Compound	Symmetry	Case	Method	Remark	Result
RuAl	Pm-3m	Pd on Al's site at the top of the slip by [001] on (110)	r2SCAN meta-GGA	not checked against measurements; the reference site may not be converged; this method probably overstates the magnetism; the straight path's top, though a path that relaxes sideways is lower	segregation energy (on the site nearest the fault plane, negative if bound) 0.729 eV; segregation energy (on the lowest site near the fault, negative if bound) -0.083 eV
gas-phase reaction MoO2Br → MoOBr + O	-	-	a collision-limit estimate on CCSD(T)//PBE0-D3(BJ) with Lindemann falloff	not checked against measurements	log10 of an upper bound on the rate constant in s⁻¹ (300 °C, in 100 Pa of N2) -40.8
CH3N(CH2)CH2CH(CH3)O* -> CH3CH(O)CH2N(CH2)CH2* + H* on δ-Ni2Si(100) with Ni termination, in the b < a < c setting	-	-	RPBE//rev-vdW-DF2	not checked against measurements	reaction energy (each species adsorbed separately) 0.15 eV
Mg_Al in the Mo(110)/a-Al2O3/Mo(110) stack with 6.2 excess O per nm²	-	2.5 Å from the electrode's outer plane at interface 1, at a site bonded to 5 O, 8.9×10¹³ per cm²	LAK	one site in one model; not checked against measurements	formation energy at the electrode's Fermi level (against hcp Mg and fcc Al) 0.40 eV
B-Ta2O5	C2/c	Cd on Ta's site	G0W0 from r2SCAN + r2SCAN relaxation energies	a charge may not be stable; the host's gap is unsure; the carriers probably lie mostly on the host's atoms; a doubtful quasiparticle; not converged with the cell's size; not checked against measurements	transition level above valence band (+2/+1) 0.17 eV
the reactant complex of the gas-phase protolysis TaCl5 + HN(CH3)2 → Ta(N(CH3)2)Cl4 + HCl	-	singlet	PW6B95-D3(BJ)//ωB97X-D3(BJ)	not checked against measurements	enthalpy at 298 K relative to the separated reactants -126.0 kJ/mol
monoclinic HfO2(001) with a bridging hydroxyl coverage of 7.6 OH/nm²	-	reaction O-Hf(NEtMe)3* + H2O → O-Hf(NEtMe)2(OH)* + HNEtMe (co-reactant's ligand exchange; following O-H* + Hf(NEtMe)4 → O-Hf(NEtMe)3* + HNEtMe; the grafted Hf is bonded to two O and one OH of the surface), 1.06 nm² cell	transition-state theory on r2SCAN+rVV10	this method missed its lab check on barriers; a higher saddle may lie on the way; the barrier may be largely the molecule's release from another site	log10 of the rate constant of crossing the barrier in s⁻¹ (from the adsorbed state, 400 °C) 6.6
the gas-phase dissociation GaF3(PMe3)⁺ (in loosely held pieces) → GaF2(PMe3) + F⁺	-	-	ωB97M-V//ωB97X-D3(BJ)	not checked against measurements	dissociation energy at 0 K 13.87 eV
a free-standing (001) film of 8 cation layers cut from tetragonal (P42/nmc) ZrO2	-	indexed on a 3.6 × 3.6 × 5.2 Å cell, in-plane lattice relaxed, with areas as cut, bare	r2SCAN+rVV10	not checked against measurements; the film left that phase as it relaxed, and what it became depends on the search; the k-mesh can miss a band edge	ionisation energy (mean of both faces) 8.26 eV; electron affinity (mean of both faces) 3.88 eV; computed band gap (counting any surface states) 4.38 eV
AlNi3	Pm-3m	O bound to the Ni vacancy, O next to 4 Ni	r2SCAN meta-GGA	not checked against measurements; run without spin, though r2SCAN would give the crystal moments	binding energy of interstitial O to the vacancy (positive if they attract, without zero-point energy) 1.24 eV; binding energy of interstitial O to the vacancy (positive if they attract, with zero-point energy) 1.26 eV
Ga2MgSc2	P4/mbm	r2SCAN structure	PBEsol + Boltzmann transport with a constant mean free path	the same calculation in r2SCAN missed its lab check	ordinary weak-field Hall coefficient at 295 K (negative if electron-like) (field along a) 3.23 ×10⁻¹⁰ m³/C; ordinary weak-field Hall coefficient at 295 K (negative if electron-like) (field along c) -4.44 ×10⁻¹⁰ m³/C; ordinary weak-field Hall coefficient at 295 K (negative if electron-like) (averaged over directions) 0.675 ×10⁻¹⁰ m³/C
Al on W's site in amorphous W2N	-	mean over sites	r2SCAN meta-GGA	not checked against measurements; a learned potential made the glass; some hops end in hardly any well; some hops don't start from their lowest state; sites were chosen for an easy hop of the host's atom	barrier to hop into a neighbouring W vacancy 0.91 eV; activation energy of the vacancy hop relative to W's own (barrier difference less binding) -0.75 eV